First-principles data

r2SCAN shifted to the HSE06 gap run on trigonal PbVTeO₆ (P-31c, trigonal) finished: refractive index at long wavelengths = 2.11, electronic permittivity = 4.47, refractive index at 589 nm = 2.19, birefringence at long wavelengths = 0.062, birefringence at 589 nm = 0.086, Abbe number = 16
r2SCAN+U shifted to the HSE06 gap run on triclinic Li₃Fe₂HP₄O₁₄ (P-1, triclinic) finished: refractive index at long wavelengths = 1.62, electronic permittivity = 2.62, refractive index at 589 nm = 1.63, birefringence at long wavelengths = 0.044, birefringence at 589 nm = 0.047, Abbe number = 63
r2SCAN shifted to the HSE06 gap run on orthorhombic Ra₂La₄CuPtO₁₀ (Cmmm, orthorhombic) finished: refractive index at long wavelengths = 2.11, electronic permittivity = 4.47, refractive index at 589 nm = 2.16, birefringence at long wavelengths = 0.031, birefringence at 589 nm = 0.039, Abbe number = 30
r2SCAN shifted to the HSE06 gap run on triclinic Ag₄PdF₇ (P1, triclinic) finished: refractive index at long wavelengths = 2.30, electronic permittivity = 5.30, refractive index at 589 nm = 1.54, birefringence at long wavelengths = 0.783, birefringence at 589 nm = 0.660, onset of direct absorption at 1 per μm = 1.47 eV
r2SCAN shifted to the HSE06 gap run on monoclinic CsCu₃TiS₄ (P2₁/m, monoclinic) finished: refractive index at long wavelengths = 2.42, electronic permittivity = 5.84, refractive index at 589 nm = 2.64, birefringence at long wavelengths = 0.259, birefringence at 589 nm = 0.369, Abbe number = 6.7
r2SCAN+rVV10 shifted to the HSE06 gap run on monoclinic K₂AgNpCl₈ (P2/m, monoclinic) finished: refractive index at long wavelengths = 1.91, electronic permittivity = 3.65, refractive index at 589 nm = 1.70, birefringence at long wavelengths = 0.349, birefringence at 589 nm = 0.771, onset of direct absorption at 1 per μm = 1.53 eV
r2SCAN shifted to the HSE06 gap run on orthorhombic EuReH₉ (Cmcm, orthorhombic) finished: refractive index at long wavelengths = 2.06, electronic permittivity = 4.24, refractive index at 589 nm = 2.17, birefringence at long wavelengths = 0.078, birefringence at 589 nm = 0.134, onset of direct absorption at 1 per μm = 2.55 eV
r2SCAN+rVV10 shifted to the HSE06 gap run on triclinic C₁₅H₁₀N₄O₂ (P-1, triclinic) finished: refractive index at long wavelengths = 1.86, electronic permittivity = 3.47, refractive index at 589 nm = 1.93, birefringence at long wavelengths = 0.450, birefringence at 589 nm = 0.512, Abbe number = 17